First-principles data

compound & space group & theory & mean distance from Ba to its 11 nearest neighbours [Å] & mean distance from Sr to its 11 nearest neighbours [Å] \\
\hline
BaSrAg2Se3 & Cm & DFT-HSE06 & 3.489 & 3.460 \\